DFT results

According to PET-OMat-S (machine-learned potential), CdPb3Sn2Te6 (space group Pm) (at 3 GPa) has a volume per atom of 31.4 A^3/atom. At the PBEsol level, Ti2CuAl5 (space group No. 123) shows a volume per atom of 15.3 A^3/atom. At the r2SCAN level, CdGa2Se2 (space group No. 166) (remark: without LO-TO splitting) shows a highest phonon wavenumber at q = 0 (without LO–TO splitting) of 308 1/cm. According to PBEsol, MgCdPt2O6 (space group No. 146) (remark: without LO-TO splitting) has a highest phonon wavenumber at q = 0 (without LO–TO splitting) of 607 1/cm. At the LDA level, ScAgZnAl (space group No. 216) shows a bulk modulus B_0 of 111 GPa. According to HSE06, HfCuAl (space group P4/nmm) (remark: without LO-TO splitting) has a highest phonon wavenumber at q = 0 (without LO–TO splitting) of 341 1/cm. According to PET-OMat-S (machine-learned potential), LaCo2Sn2B (space group No. 123) has a ΔH_f of -0.28 eV atom⁻¹. At the PBEsol level, Sr3Ag2PdZn3Ga3 (space group No. 8) (remark: doubtful: it relaxed to a cell whose proportions differ from the given one's by over 8%) shows a ΔH_f of -0.34 eV atom⁻¹. At the LDA level, BaAg2VS4 (space group No. 23) shows a density of states within about 0.4 eV of the Fermi energy of 0.369 states/eV per atom, a spin polarization near E_F of 72.40 % and a highest spin magnetic moment among all atomic sites of 0.921 Bohr magnetons. According to HSE06, Zn4Al (space group No. 65) has a ΔH_f of 0.11 eV atom⁻¹. At the r2SCAN level, Ca2Zn3SSe4 (space group No. 160) shows a crystal density of 3.940 g cm⁻³, a mean nearest-neighbour distance of 2.513 Å, a unit-cell edge length a of 4.135 Å, a c of 53.31 Å and an average distance from the Ca site to its 4 nearest neighbors of 2.761 Å. According to HSEsol, Fe7Pd (space group Im-3m) has a density of states within about 0.2 eV of the Fermi energy of 0.466 states/eV per atom, a spin polarization near E_F of -57.33 % and a highest spin magnetic moment among all atomic sites of 3.137 Bohr magnetons. According to DD-RSH-CAM, InGaAl3Sb5 (space group No. 160) has a calculated minimum direct band gap of 0.799 eV. At the PBE0 level, Rb2K2BeAs2 (space group No. 166) shows a volume per atom of 36.8 A^3/atom. According to PBEsol, Ba2CaSe3 (space group No. 164) has a calculated bandgap of 1.72 eV. According to r²SCAN+D3(BJ)-ATM+SOC, ScAg3As2O8 (space group No. 12) (ε_[010] = +1%, uniaxial) has a volume per atom of 13.3 A^3/atom.